Calculations on SrZn2As2 (space group P-3m1) with a thermal average over PBEsol's bands (fitted to HSE06's) yield an electron conductivity effective mass (HSE06) of 0.178 m0.
With a thermal average over PBEsol's bands (fitted to HSE06's), we obtain for Ag2InAlSe4 (space group I-4, No. 82) an electron conductivity effective mass (HSE06) of 0.153 m0.
Calculations on NaCd2InTe4 (space group I-42m, No. 121) with a thermal average over PBEsol's bands (fitted to HSE06's, with spin-orbit coupling) yield an electron conductivity effective mass (HSE06) of 0.149 m0.
With a thermal average over PBEsol's bands (fitted to HSE06's), we obtain for AgCd2AlTe4 (space group I-42m) an electron conductivity effective mass (HSE06) of 0.133 m0.
With a thermal average over PBEsol's bands (fitted to HSE06's, with spin-orbit coupling), we obtain for CuZn2GaTe4 (space group I-42m, No. 121) an electron conductivity effective mass (HSE06) of 0.127 m0.
Calculations on 1T-zirconium(IV) sulfide with a thermal average over PBEsol's bands (fitted to HSE06's) yield an electron conductivity effective mass (HSE06) of 0.726 m0.
With a thermal average over PBEsol's bands (fitted to HSE06's), we obtain for CsBaBr3 (space group R3c, No. 161) an electron conductivity effective mass (HSE06) of 0.425 m0.
Calculations on Be2Sn2As3P (space group C2, No. 5) with a thermal average over PBEsol's bands (fitted to HSE06's, with spin-orbit coupling) yield an electron conductivity effective mass (HSE06) of 0.343 m0 and a valence-band conductivity effective mass based on HSE06 bands of 0.317 m0.